BN (boron nitride) (F4̄3m), beryllium substituting for boron complexed with magnesium substituting for boron (Be(B)–Mg(B)), charge -1, spin 1/2, about Cs symmetry, nucleus: B with 4 N at 1.53 to 1.57 Å, 2.75 Å from the atom with the most spin, mean of 2 alike; r²SCAN on HSE06 geometries (remark: in a test radical the isotropic part was over 25% off the all-electron value); a_iso(¹¹B) -6.95 MHz; axial part b of the boron-11 hyperfine tensor (where A∥ = a + 2b) 0.74 MHz